| crystal | space group | system | functional | remark | result |
|---|---|---|---|---|---|
| K2PtCl6-type rubidium hexachlorohafnate | - | neutral hydrogen in an interstitial position (H_i), relative to the pure elements, supercell of 36 atoms | WC | doubtful: it includes the strain energy of another functional's geometry | formation energy 2.5 eV |
| Sn2GeSe3 | #156 | (11-20) facet, 8.2 Å thick | PBEsol | - | CBM depth below vacuum 4.0 eV |
| Ba2Zn3In2 | #12 | aluminum-on-zinc substitution (Al_Zn) (4-fold site), on 1 of 12 sublattice sites | optB88-vdW | - | average DOS within approximately ±0.4 eV of the Fermi level 0.662 states/eV per atom |
| Ga4Al2AsSb5 | C2 | (100) surface, 12.8 Å film | r2SCAN | - | specific surface energy 0.6 J/m2 |
| Zn3CdHgSeTe4 | #6 | - | PBEsol | - | mean nearest-neighbour (NN) distance of cadmium for a coordination number of 4 2.748 Å; mean nearest-neighbour (NN) distance of zinc for a coordination number of 4 2.611 Å |
| LaRhAl5 | #123 | neutral hydrogen in an interstitial position (H_i), supercell of 28 atoms | PBEsol | - | average DOS within approximately ±0.4 eV of the Fermi level 0.316 states/eV per atom |
| GaAl5 | #187 | (11-20) facet, 4.3 Å thick | MS0 | doubtful | average DOS within approximately ±0.2 eV of the Fermi level 0.408 states/eV per atom |
| LaAg2Zn | R-3m | neutral Zn vacancy, 32-atom cell, from the pure elements | HSE06 | doubtful: it includes the strain energy of another functional's geometry | formation energy 1.1 eV |
| Zr2NiAu3Al2 | #156 | neutral antisite aluminum on the nickel sublattice (Al_Ni), supercell of 32 atoms | r²SCAN-L | - | average DOS within approximately ±0.4 eV of the Fermi level 0.468 states/eV per atom |
| Pb3S2Se | #71 | (100) facet, 10.5 Å thick | r2SCAN | - | CBM depth below vacuum 4.2 eV |
| U3ReO12 | Im-3m | - | PBEsol | - | crystal density 6.820 g/cm3; average nearest-neighbor distance 1.969 Å; unit-cell edge length a 8.102 Å; mean nearest-neighbour (NN) distance of uranium for a coordination number of 6 2.069 Å; mean nearest-neighbour (NN) distance of rhenium for a coordination number of 6 1.895 Å |
| Ca2RuSi2 | C2/m | Ga substituting for Si (3-fold site), 1 in 12 | HSE06 | - | substitution energy 0.6 eV |
| Sn2Ge2STe3 | #160 | indium-on-tin substitution (In_Sn) (3-fold site), on 1 of 8 sublattice sites | r2SCAN | - | unit-cell edge length a 4.227 Å; unit-cell edge length c 44.05 Å; mean dopant–neighbour distance over the 3 closest atoms 2.936 Å; change in average atomic volume -1.059 % |
| Pd3Tl2Se2 | #166 | tellurium-on-selenium substitution (Te_Se), on 1 of 8 sublattice sites | LDA | - | average DOS within approximately ±0.4 eV of the Fermi level 0.531 states/eV per atom |
| RuRh2 | I4/mmm | (001) surface, 11.3 Å film | r²SCAN+SOC | - | vacuum work function 4.8 eV |
| Mg2Hg3Zn2Te7 | #1 | - | r2SCAN | - | unit-cell edge length a 4.532 Å; b 10.11 Å; unit-cell edge length c 11.10 Å |
| SrSbS2I | P21/m | (010) surface, 7.9 Å film | PBEsol | - | average nearest-neighbor distance 2.661 Å; separation of the film's two opposite outermost atomic planes 5.542 Å; separation of the closest pair of atoms 2.391 Å |
| La2O3 (lanthanum sesquioxide) | #148 | strontium-on-lanthanum substitution (Sr_La) (site 2 of 3), on 1 of 12 sublattice sites | PBEsol | - | total spin magnetic moment of the cell 0.991 μ_B; largest on-site spin moment 0.079 μ_B |
| HfNbWC3 | P3m1 | Ti substituting for Hf, 1 in 4 | SG4 | doubtful: the cells may differ in a second way, such as a distortion that only some of them made, so their differences needn't come from the stated change | substitution energy 0.1 eV |
| Co4InSn4Pb3 | #38 | - | optB88-vdW | doubtful: it includes the strain energy of another functional's geometry | formation energy per atom 0.1 eV atom⁻¹ |
| Nb5Fe4Si4 | #87 | - | r²SCAN+rVV10 | - | average DOS within approximately ±0.4 eV of the Fermi level 0.628 states/eV per atom |
| ordered Sr0.8Ca0.2Te | #139 | neutral tellurium-site vacancy (V_Te) (next to 6 Sr), supercell of 30 atoms | PBEsol | - | calculated largest gap near E_F 1.077 eV; calculated gap between the highest occupied and lowest unoccupied levels 0.000 eV |
| Ca2Zr3O8 | C2/m | (100) surface, 15.7 Å film | r2SCAN | - | average nearest-neighbor distance 2.110 Å; separation of the film's two opposite outermost atomic planes 14.35 Å; separation of the closest pair of atoms 2.047 Å |
| In2Ga3PSb4 | Cm | neutral In vacancy (site 1 of 2), 30-atom cell | vdW-DF-cx | doubtful | total spin magnetic moment of the cell 0.334 μ_B; largest on-site spin moment 0.038 μ_B |